Simulation summary

## intermediate in the aqueous cleavage of the Ge-Ge bond of GeH(GeH3)(OH)-GeH3 (a cluster model of germanium) by F⁻, 3 further explicit waters, etchant at 1 mol/L, direct path with no adduct; at this point: with the bond broken and a new group on the center
B3LYP-D4/C-PCM results
Ge-Ge distance (bond to the leaving group): 4.186 Å
Ge-F distance (new bond): 1.829 Å
angle between the new bond and the bond to the leaving group: 95 degrees

## second intermediate in the aqueous cleavage of the Ge-Ge bond of Ge(GeH3)(OH)2-GeH3 (a cluster model of germanium) by NH2O⁻, 3 further explicit waters, etchant at 1 mol/L, associative path; at this point: with the bond broken and a new group on the center
B3LYP-D4/C-PCM results
Ge-Ge distance (bond to the leaving group): 4.225 Å

## first transition state in the aqueous oxidation of the Ge-Ge bond of Ge(GeH3)(OH)2-GeH3 (a cluster model of germanium) by HOCl, 3 further explicit waters, etchant at 1 mol/L, multistep oxidation; at this point: Ge-O forms and 3 H transfers
B3LYP-D4/C-PCM results
Ge-Ge distance (bond to the leaving group): 2.449 Å
magnitude of the imaginary frequency: 576 cm-1
Ge-O distance (forming bond): 2.241 Å
angle between the forming bond and the bond to the leaving group: 83 degrees

## the second transition state in the aqueous oxidation of the Ge-Ge bond of GeH2(OH)-GeH3 (a cluster model of germanium) by peracetic acid, 3 further explicit waters, etchant at 1 mol/L, multistep oxidation; at this point: Ge-O forms, Ge-Ge breaks, O-O breaks and 4 H transfers
B3LYP-D4/C-PCM results
Ge-Ge distance (bond to the leaving group): 2.579 Å
magnitude of the imaginary frequency: 497 cm-1